Simulation summary

Ir4ZnGa3 [R-3m] / optB86b-vdW (remark: doubtful: it includes the strain energy of another functional's geometry) / formation energy per atom: -0.39 eV per atom
double perovskite Sr2CuTeO6 / DFT-PBEsol / formation energy per atom: -1.89 eV per atom
Ta4Sb2AsP [P-3m1] / DFT-PBEsol / formation energy per atom: -0.19 eV per atom
SrCa2MoN4 [Pmn21] / DFT-PBEsol / formation energy per atom: -1.05 eV per atom
Nb5Ir [C2/m] / PET-MAD-S 1.6 (machine-learned potential) / formation energy per atom: -0.23 eV per atom
hexagonal TaSi2 / RPA@r2SCAN / formation energy per atom: -0.44 eV per atom; vs experiment: formation enthalpy = -119.2 kJ/mol, or -0.4118 eV/atom (298 K)
HfZr2PdNi3Sb4 [Pm] / BEEF-vdW (remark: doubtful: it includes the strain energy of another functional's geometry) / formation energy per atom: -0.52 eV per atom
AuNi2Sn2 [Pmma] / DFT (LDA) / formation energy per atom: -0.21 eV per atom
Ba2CN2H2 [P-3m1] / PET-OMat-S (machine-learned potential) / formation energy per atom: -0.72 eV per atom
Li5PSe [P4/mmm] / RPA@r2SCAN / formation energy per atom: -1.03 eV per atom
Zn6Si2NF [Fm-3m] / WC / formation energy per atom: 0.08 eV per atom
Mo3Al4 [I4/mmm] / PET-OMAD-S (machine-learned potential) / formation energy per atom: -0.18 eV per atom
IrSn [Pm-3m] / PET-OMAD-S (machine-learned potential) / formation energy per atom: 0.07 eV per atom
Rb2InBiBr6 [Fm-3m] / LAK (remark: doubtful: it includes the strain energy of another functional's geometry) / formation energy per atom: -1.42 eV per atom
TiSi4C4Sn [Cm] / PET-MAD-S 1.6 (machine-learned potential) / formation energy per atom: 0.18 eV per atom
Lu2Sc6SbAs7 [Imm2] / SG4 / formation energy per atom: -1.33 eV per atom
Ag2AlGaSe4 [I-4] / DFT-r2SCAN / formation energy per atom: -0.64 eV per atom
Co2VSi2 [I4/mmm] / DFT-HSE06 (remark: doubtful: a missing or small moment may come from starting with too little spin, or none) / formation energy per atom: -0.16 eV per atom
ordered CaI1.5Br0.5 [P-3m1] / DFT (LDA) / formation energy per atom: -1.81 eV per atom
MgY2Ag [I-4m2] / DFT-HSE06 (remark: doubtful: it includes the strain energy of another functional's geometry) / formation energy per atom: -0.12 eV per atom
LiBiSi2O6 [R3] / SOGGA / formation energy per atom: -2.20 eV per atom
Mn4AuAl5 [P4/mmm] / DFT-PBEsol / formation energy per atom: -0.26 eV per atom
AgCO3 [R-3c] / DFT-PBEsol / formation energy per atom: -0.89 eV per atom
Co3Pd2Fe3 [P3m1] / SCAN+rVV10 (remark: doubtful: it includes the strain energy of another functional's geometry) / formation energy per atom: 0.04 eV per atom